Calculated properties

compound, functional, shortest bond from adsorbate C to surface Ru [Å], shortest bond from adsorbate O to surface Ru [Å], longest C-C bond length within the adsorbate [Å], C-O bond length within the adsorbate [Å]
CH₂C(C)C(C)CH₂O/Ru(0001), rev-vdW-DF2, 1.98, 2.16, 1.52, 1.47